Calculated properties

We ran r²SCAN on Sc6MnAs2 (P-62m) and found that its cell parameter a is 7.274 angstrom, its lattice parameter c is 3.884 angstrom, its crystal density is 4.427 g/cc, its average distance from each atom to its closest neighbor is 2.767 angstrom and its minimum distance between any two atoms is 2.608 angstrom.
We ran r²SCAN on Zr5Se4 (I4/m) and found that its cell parameter a is 10.45 angstrom, its lattice parameter c is 3.662 angstrom, its crystal density is 6.407 g/cc, its average distance from each atom to its closest neighbor is 2.775 angstrom and its minimum distance between any two atoms is 2.762 angstrom.
When a Mo substitutional on As in Cu3AsS4 (P-43m) (1-in-4 replacement) is calculated with r²SCAN, the cell parameter a is 5.267 angstrom, the ⟨d⟩ from the doped site to its 4 NNs is 2.245 angstrom and the relative change in mean atomic volume is 0.451 %.
We ran r²SCAN on AgPd3Ca2As4 (P-4m2) and found that its cell parameter a is 4.343 angstrom and its lattice parameter c is 10.38 angstrom.
When a Mo substitutional on Nb in wolframite-type scandium niobate (P2/c) (1-in-4 replacement) is calculated with r²SCAN, the cell parameter a is 4.818 angstrom, the b-axis length is 5.669 angstrom, the lattice parameter c is 5.097 angstrom, the ⟨d⟩ from the doped site to its 6 NNs is 1.985 angstrom and the relative change in mean atomic volume is -0.339 %.
We ran r²SCAN on a Sn substitutional on Mg (4-fold site) in beta′-Mg9Si5 (1-in-18 replacement) and found that its cell parameter a is 7.196 angstrom, its lattice parameter c is 12.31 angstrom, its ⟨d⟩ from the doped site to its 4 NNs is 2.833 angstrom and its relative change in mean atomic volume is 1.274 %.
We ran r²SCAN on a Tl substitutional on In in In2Ba3O6 (I4/mmm) (1-in-6 replacement) and found that its cell parameter a is 4.225 angstrom, its lattice parameter c is 21.64 angstrom, its ⟨d⟩ from the doped site to its 5 NNs is 2.200 angstrom and its relative change in mean atomic volume is 0.997 %.
We ran HSE on a Pb substitutional on Si in bridgmanite (magnesium metasilicate) (Pnma) (25% Pb doping) and found that its cell parameter a is 5.042 angstrom, its b-axis length is 7.520 angstrom, its lattice parameter c is 4.867 angstrom, its ⟨d⟩ from the doped site to its 6 NNs is 2.138 angstrom and its relative change in mean atomic volume is 13.90 %.
We ran r²SCAN on a Pt substitutional on Li (site 1 of 2) in MnMgLi2F6 (R3) (1-in-8 replacement) and found that its cell parameter a is 5.214 angstrom, its lattice parameter c is 13.87 angstrom, its ⟨d⟩ from the doped site to its 3 NNs is 2.259 angstrom and its relative change in mean atomic volume is 4.335 %.
When Sr6CSeCl6 (P4/mmm) is calculated with r²SCAN, the cell parameter a is 5.938 angstrom and the lattice parameter c is 11.91 angstrom.
When a Hf substitutional on Zr in Zr2S (P63/mmc) (1-in-16 replacement) is calculated with r²SCAN, the cell parameter a is 3.442 angstrom, the lattice parameter c is 11.91 angstrom, the ⟨d⟩ from the doped site to its 3 NNs is 2.640 angstrom and the relative change in mean atomic volume is -0.328 %.
We ran r²SCAN on a Hg substitutional on Ga in Al2GaCo3 (P4/mmm) (1-in-4 replacement) and found that its cell parameter a is 2.854 angstrom, its lattice parameter c is 8.582 angstrom, its ⟨d⟩ from the doped site to its 8 NNs is 2.565 angstrom and its relative change in mean atomic volume is 2.788 %.
We ran r2SCAN+rVV10 on a Fe substitutional on Hf in 1T-hafnium disulfide (P-3m1) (1-in-9 replacement) and found that its cell parameter a is 3.607 angstrom, its lattice parameter c is 5.841 angstrom, its ⟨d⟩ from the doped site to its 6 NNs is 2.437 angstrom and its relative change in mean atomic volume is -1.974 %.
When Pt2MnZr (I4/mmm) is calculated with r²SCAN, the cell parameter a is 4.107 angstrom, the lattice parameter c is 7.804 angstrom, the crystal density is 13.53 g/cc, the average distance from each atom to its closest neighbor is 2.833 angstrom and the minimum distance between any two atoms is 2.833 angstrom.
When ordered Zr0.5Ti0.5MoC2 (C2/m) is calculated with r²SCAN, the cell parameter a is 10.41 angstrom, the b-axis length is 3.104 angstrom, the lattice parameter c is 5.469 angstrom, the crystal density is 7.219 g/cc, the average distance from each atom to its closest neighbor is 2.152 angstrom and the conventional-cell β is 99.56 deg.
When ordered CoTeCl0.5Br0.5 (Pmm2) is calculated with r2SCAN+rVV10, the cell parameter a is 3.563 angstrom, the b-axis length is 5.127 angstrom and the lattice parameter c is 7.285 angstrom.
When ZnY6Te3S2 (C2/m) is calculated with r²SCAN, the cell parameter a is 7.166 angstrom, the b-axis length is 12.39 angstrom and the lattice parameter c is 7.405 angstrom.
When a Mo substitutional on Ti (site 3 of 3) in PtTi3Si4 (Pm) (1-in-12 replacement) is calculated with r²SCAN, the cell parameter a is 4.899 angstrom, the b-axis length is 3.727 angstrom, the lattice parameter c is 6.429 angstrom, the ⟨d⟩ from the doped site to its 7 NNs is 2.598 angstrom and the relative change in mean atomic volume is -0.411 %.
When a Ba substitutional on Sr in GaCuNiSr (R3m) (1-in-8 replacement) is calculated with r²SCAN, the cell parameter a is 4.199 angstrom, the lattice parameter c is 15.87 angstrom, the ⟨d⟩ from the doped site to its 14 NNs is 3.433 angstrom and the relative change in mean atomic volume is 1.006 %.
When Pd2Sc2Ge (C2/c) is calculated with r²SCAN, the cell parameter a is 9.150 angstrom, the b-axis length is 5.826 angstrom, the lattice parameter c is 7.055 angstrom, the crystal density is 7.066 g/cc, the average distance from each atom to its closest neighbor is 2.647 angstrom and the conventional-cell β is 110.2 deg.
We ran r²SCAN on an Ag substitutional on Cu in ordered Rb0.5K1.5CuAs (Pm) (1-in-8 replacement) and found that its cell parameter a is 6.202 angstrom, its b-axis length is 5.923 angstrom, its lattice parameter c is 6.539 angstrom, its ⟨d⟩ from the doped site to its 2 NNs is 2.507 angstrom and its relative change in mean atomic volume is 0.911 %.
When CoCrHf (Amm2) is calculated with r²SCAN, the cell parameter a is 8.203 angstrom, the b-axis length is 4.933 angstrom and the lattice parameter c is 8.216 angstrom.
When Ni8PtCoFe2 (P2/m) is calculated with GGA-PBEsol, the cell parameter a is 5.010 angstrom, the b-axis length is 3.500 angstrom and the lattice parameter c is 7.891 angstrom.
When a Bi substitutional on Sr in antiferrodistortive strontium titanate (12.5% Bi doping) is calculated with r²SCAN, the cell parameter a is 5.526 angstrom, the lattice parameter c is 7.862 angstrom and the relative change in mean atomic volume is 0.722 %.